r²SCAN gives an O atom (bonded to 3 In; 3.85 Å from the defect) at an O vacancy (charge +2; the missing O was bonded to 3 In; nearest metals In at 1.8 Å, In at 2.1 Å, In at 2.5 Å, In at 3.3 Å and Ga at 3.3 Å) in a-InGaO (In:Ga = 2:1) (remark: not checked against measurements; a learned potential made the glass; includes a lasting rearrangement of the glass; without the cell's charged background, about 0.2 eV higher per unit of positive charge; with the core hole its sign may differ) an initial-state O 1s binding-energy shift (relative to its element's mean in the defect-free film) of -0.33 eV and an initial-state O 1s binding-energy shift (relative to the same atom without the defect) of -0.29 eV.
r²SCAN gives an O atom (bonded to 4 Zn; 3.19 Å from the defect) at interstitial H (charge -1; as a hydroxyl; nearest metals Ga at 2.4 Å, Zn at 2.5 Å, Zn at 2.5 Å, Zn at 2.7 Å and Zn at 2.7 Å) in a-GaZnO (Ga:Zn = 1:2) (remark: not checked against measurements; a learned potential made the glass; metals trap two of the electrons, and in HSE06 such forms are almost never as stable as charge +1; includes a lasting rearrangement of the glass; without the cell's charged background, about 0.2 eV higher per unit of positive charge; with the core hole its sign may differ) an initial-state O 1s binding-energy shift (relative to its element's mean in the defect-free film) of -0.28 eV and an initial-state O 1s binding-energy shift (relative to the same atom without the defect) of -0.15 eV.
r²SCAN gives an O atom (bonded to 3 In and 1 Zn; 3.64 Å from the defect) at interstitial H (charge +1; as a hydroxyl; nearest metals Zn at 2.3 Å, In at 2.4 Å, In at 2.4 Å, In at 2.6 Å and In at 3.7 Å) in a-InZnO (In:Zn = 5:1) (remark: not checked against measurements; a learned potential made the glass; without the cell's charged background, about 0.2 eV higher per unit of positive charge; with the core hole its sign may differ) an initial-state O 1s binding-energy shift (relative to its element's mean in the defect-free film) of 0.38 eV and an initial-state O 1s binding-energy shift (relative to the same atom without the defect) of 0.04 eV.
r²SCAN gives an O atom (bonded to 1 In and 2 Ga; 2.74 Å from the defect) at an O vacancy holding one H (charge +1; as H on metal; the missing O was bonded to 2 In and 2 Ga; nearest metals Ga at 1.8 Å, Ga at 2.1 Å, In at 2.5 Å, In at 2.6 Å and In at 3.6 Å) in amorphous In-Ga-Zn oxide (In:Ga:Zn = 3:2:1) (remark: not checked against measurements; a learned potential made the glass; without the cell's charged background, about 0.2 eV higher per unit of positive charge; with the core hole its sign may differ) an initial-state O 1s binding-energy shift (relative to its element's mean in the defect-free film) of 0.09 eV and an initial-state O 1s binding-energy shift (relative to the same atom without the defect) of 0.13 eV.
r²SCAN gives an O atom (bonded to 2 In and 2 Zn; 3.84 Å from the defect) at an O vacancy (charge 0; the missing O was bonded to 3 In and 1 Zn; nearest metals In at 1.8 Å, In at 2.0 Å, Zn at 2.5 Å, In at 2.7 Å and In at 3.5 Å) in a-InZnO (In:Zn = 1:3) (remark: not checked against measurements; a learned potential made the glass; it may ionize in a larger cell; with the core hole its sign may differ) an initial-state O 1s binding-energy shift (relative to its element's mean in the defect-free film) of 0.00 eV and an initial-state O 1s binding-energy shift (relative to the same atom without the defect) of -0.16 eV.
r²SCAN predicts that an O atom (bonded to 2 In and 2 Zn; to 2 In and 1 Zn without the defect; 3.84 Å from the defect) at interstitial H (charge -1; as H on metal; nearest metals In at 1.8 Å, Zn at 1.9 Å, Ga at 2.7 Å, Zn at 2.8 Å and In at 3.6 Å) in In-Ga-Zn oxide (amorphous, 2:1:2 metal atomic ratio) (remark: not checked against measurements; a learned potential made the glass; usually not the lowest form at this charge; includes a lasting rearrangement of the glass; without the cell's charged background, about 0.2 eV higher per unit of positive charge; with the core hole its sign may differ) has an initial-state O 1s binding-energy shift (relative to its element's mean in the defect-free film) of -0.13 eV and an initial-state O 1s binding-energy shift (relative to the same atom without the defect) of 0.11 eV.
r²SCAN predicts that an O atom (bonded to 1 In and 3 Zn; 3.80 Å from the defect) at an O vacancy holding two H (charge +2; as one H on metal and a hydroxyl; the missing O was bonded to 4 In; nearest metals In at 2.2 Å, In at 2.2 Å, In at 2.5 Å, Zn at 3.0 Å and In at 3.1 Å) in In-Ga-Zn oxide (amorphous, 2:1:3 metal atomic ratio) (remark: not checked against measurements; a learned potential made the glass; includes a lasting rearrangement of the glass; without the cell's charged background, about 0.2 eV higher per unit of positive charge; with the core hole its sign may differ) has an initial-state O 1s binding-energy shift (relative to its element's mean in the defect-free film) of 0.06 eV and an initial-state O 1s binding-energy shift (relative to the same atom without the defect) of 0.10 eV.
r²SCAN predicts that an O atom (bonded to 1 In, 1 Ga and 1 Zn; 3.17 Å from the defect) at an O vacancy holding two H (charge 0; as two H on metals; the missing O was bonded to 2 In and 2 Zn; nearest metals In at 2.0 Å, Zn at 2.0 Å, Zn at 2.2 Å, In at 2.7 Å and Ga at 3.3 Å) in amorphous InGaZnO4 (cooled at 3 K/ps) (remark: not checked against measurements; a learned potential made the glass; with the core hole its sign may differ) has an initial-state O 1s binding-energy shift (relative to its element's mean in the defect-free film) of -0.15 eV and an initial-state O 1s binding-energy shift (relative to the same atom without the defect) of 0.04 eV.